DFT-LDA gives W2MoCrC4 in Cm a density of states N(E) averaged over approximately E_F ± 0.4 eV of 0.250 states/eV per atom.